DFT results

DFT-r2SCAN run on Bi2Mg4O9 (P-3c1) finished: mean atomic volume = 11.5 Å3/atom
DFT-r2SCAN run on tetragonal Ba2TiTaO6 (P4/mmm, #123) finished: net spin moment = 0.00 μ_B/atom
r²SCAN+rVV10 run on tetragonal IrTa2O7 (P4/mbm, #127) finished: mean atomic volume = 12.7 Å3/atom
DFT-r2SCAN run on orthorhombic Fe2Ni3Zn (Cmmm, #65) finished: net spin moment = 1.34 μ_B/atom